Crystal; Space group; Theory; Direct absorption onset at α = 1 μm⁻¹ [eV]; Calculated absorption edge offset above Eg [eV]; Direct absorption onset at α = 10 μm⁻¹ [eV]; Direct absorption coefficient at 589 nm [per μm]; Limiting efficiency of a 0.5-micrometre-thick solar cell based on the direct absorption spectrum [%]
CaGeI4; C2/m; r²SCAN+rVV10 shifted to the HSE06 gap; 3.23; 0.20; 3.59; 0.00; 2.5
BiGa2BO6; C2/c; r²SCAN shifted to the HSE06 gap; 4.82; 0.46; 5.03; 0.00; 0.0